orthorhombic MoW<sub>2</sub>O<sub>9</sub> (Cmmm, No. 65) | DFT (PBE) | elastic Debye temperature θ<sub>D</sub> 594.3 K
KRbSn2O3 (R-3m) | DFT (LDA) | elastic Debye temperature θ<sub>D</sub> 275.8 K
CuAu-ordered Ga2SbAs (P-4m2) | PET-OMat-S (machine-learned potential) | elastic Debye temperature θ<sub>D</sub> 277.9 K
cubic ordered Sc<sub>0.75</sub>Al<sub>0.25</sub>N (Pm-3m, No. 221) | PET-OMAD-S+D3(BJ) (machine-learned potential) | elastic Debye temperature θ<sub>D</sub> 955.3 K
Ge7Si3 (Imm2) | PET-OMat-S (machine-learned potential) | elastic Debye temperature θ<sub>D</sub> 387.9 K
orthorhombic BaSrHfTiO<sub>6</sub> (Pmmm, No. 47) | PBEsol+U | elastic Debye temperature θ<sub>D</sub> 543.6 K
tetragonal Sc<sub>2</sub>GaAlN<sub>4</sub> (P4/mmm, No. 123) | DFT (PBEsol) | elastic Debye temperature θ<sub>D</sub> 864.9 K
cubic ordered Ba<sub>0.5</sub>Sr<sub>0.5</sub>Cd (Fm-3m, No. 225) | PET-OMAD-S (machine-learned potential) | elastic Debye temperature θ<sub>D</sub> 164.9 K
orthorhombic Zr<sub>2</sub>S<sub>3</sub>O (Pmc2<sub>1</sub>, No. 26) | SevenNet-l3i5 (machine-learned potential) | elastic Debye temperature θ<sub>D</sub> 417.8 K
tetragonal Sn<sub>3</sub>PbSe<sub>3</sub>S (P4/mmm, No. 123) | DFT (PBEsol) | elastic Debye temperature θ<sub>D</sub> 240.4 K
orthorhombic WTiO<sub>4</sub> (Pmn2<sub>1</sub>, No. 31) | DFT (PBEsol) | elastic Debye temperature θ<sub>D</sub> 585.2 K
Ga5AlN6 (Cm) | SevenNet-l3i5 (machine-learned potential) | elastic Debye temperature θ<sub>D</sub> 616.3 K
tetragonal ordered Sn<sub>0.25</sub>Ge<sub>0.75</sub> (P-4m2, No. 115) | GFN1-xTB (tight binding) | elastic Debye temperature θ<sub>D</sub> 252.8 K
monoclinic Lu<sub>2</sub>GaAlO<sub>6</sub> (C2/m, No. 12) | SevenNet-0 (machine-learned potential) | elastic Debye temperature θ<sub>D</sub> 476.0 K
tetragonal In<sub>4</sub>SbAsP<sub>2</sub> (P-42m, No. 111) | DFT (LDA) (remark: doubtful) | elastic Debye temperature θ<sub>D</sub> 228.1 K
PdAuPb4 (I422) | EAM (force field) (remark: doubtful: it relaxed to a cell whose proportions differ from the given one's by over 8%) | elastic Debye temperature θ<sub>D</sub> 104.4 K